Calculated properties

HSE06 run on interstitial H near the interface of SiO2 on Si(111), 9.0 Å into the Si from interface 2, bonded to 2 Si at charge +1, bonded to 1 Si at charge -1 (remark: one site in one model; a metastable level; this method missed its lab check) finished: transition level above valence band of Si (+1/0) = 0.98 eV, transition level below conduction band of Si (+1/0) = 0.15 eV, transition level above valence band of amorphous SiO2 (+1/0) = 4.62 eV, transition level below conduction band of amorphous SiO2 (+1/0) = 2.85 eV, transition level above valence band of Si (0/-1) = 0.64 eV, transition level below conduction band of Si (0/-1) = 0.49 eV
HSE06 run on O vacancy near the interface of a HfO2 and SiO2 bilayer on Si(110), HfO2 outermost, in the a-HfO2 film, 4.8 Å past its first interface with SiO2 (interface 2 of the stack), site's bonded neighbours: 3 Hf (remark: one site in one model; one charge is only metastable; this method missed its lab check) finished: transition level above valence band of Si (+1/0) = 1.25 eV, transition level below conduction band of Si (+1/0) = -0.12 eV, transition level above valence band of amorphous SiO2 (+1/0) = 4.96 eV, transition level below conduction band of amorphous SiO2 (+1/0) = 2.51 eV, transition level above valence band of amorphous HfO2 (+1/0) = 3.95 eV, transition level below conduction band of amorphous HfO2 (+1/0) = 1.60 eV
r2SCAN run on interstitial H near the Si3N4/Si(001) interface, 0.3 Å into the Si from interface 2, bonded to 1 N at charge +1, bonded to 1 N at charge -1 (remark: one site in one model; one charge is only metastable; the H stays a proton, with its electrons on the stack's own atoms; the same calculation in HSE06 missed its lab check) finished: transition level above valence band of Si (0/-1) = 0.97 eV
r2SCAN run on Si dangling bond (backed by two Si and one O) with P in place of the Si near the interface of HfO2 on Si(001), at a depth of 0.5 Å in Si, measured from interface 1 between its upper (001) face and HfO2 (remark: one site in one model; a metastable level in HSE06; the same calculation in HSE06 missed its lab check) finished: transition level above valence band of Si (-1/-2) = 0.52 eV
r2SCAN run on V_O near the Si4O5N2/Si(001) interface, within a-Si4O5N2, 0.6 Å beyond interface 1, first shell of 2 Si (remark: one site in one model; one charge is only metastable; the same calculation in HSE06 missed its lab check) finished: transition level above valence band of Si (+2/+1) = -0.43 eV, transition level above valence band of Si (+2/0) = -0.63 eV, transition level above valence band of Si (+1/0) = -0.83 eV, transition level above valence band of Si (0/-1) = 1.30 eV, transition level above valence band of Si (-1/-2) = 1.60 eV